Calculated properties

amorphous InGaZnO4 cooled from the melt at 270 K/ps, Ga atom (bonded to 5 O; to 4 O without the defect; 3.24 Å from the defect) at interstitial H (charge -1; as a hydroxyl; nearest metals Zn at 2.3 Å, In at 2.5 Å, In at 2.6 Å, In at 2.7 Å and In at 2.9 Å) / DFT (r2SCAN) (remark: not checked against measurements; a learned potential made the glass; metals trap two of the electrons, and in HSE06 such forms are almost never as stable as charge +1; without the cell's charged background, about 0.2 eV higher per unit of positive charge; with the core hole its sign may differ) / initial-state Ga 1s core-level shift (CLS) from the mean Ga binding energy in the defect-free film: 0.50 eV / Ga 1s BE shift (initial state only, same atom, defective minus pristine): -0.10 eV